Calculated properties

Calculations on an AlLiSeTe(010) slab (Pna21) with r2SCAN+rVV10 yield a surface energy per unit area of 0.51 J m-2.
Calculations on a CuGaSr(110) slab (P213) with r²SCAN yield a surface energy per unit area of 0.86 J m-2.
With r²SCAN, we obtain for a DyIn3O6(011) slab (I212121) a surface energy per unit area of 1.29 J m-2.
With r²SCAN, we obtain for the (130) surface of MoIr5Pt3 (Imm2) a surface energy per unit area of 2.35 J m-2.
With LDA, we obtain for the (20-21) surface of LaOs (P63/mmc) a surface energy per unit area of 1.51 J m-2.
Calculations on a Co3ErSi2(101) slab (Imma) (no spin) with r²SCAN yield a surface energy per unit area of 2.27 J m-2.
With r²SCAN, we obtain for a Ba16O40OsW7(001) slab (Cm) a surface energy per unit area of 0.47 J m-2.
With r²SCAN, we obtain for a Ru6Ti7W(14-50) slab (R-3) a surface energy per unit area of 2.83 J m-2.
With r²SCAN, we obtain for an AlB2Co5Zr2(201) slab (P4/mbm) a surface energy per unit area of 2.54 J m-2.
Calculations on the (10-11) surface of Ba3Ca4H12BrCl (P-6) with r²SCAN yield a surface energy per unit area of 0.46 J m-2.
Calculations on the (001) surface of NaTaN2 (Pna21) with r2SCAN+rVV10 (remark: may be polar) yield a surface energy per unit area of 1.87 J m-2.
Calculations on a BCuHg2S4(100) slab (I-4) with r²SCAN yield a surface energy per unit area of 0.30 J m-2.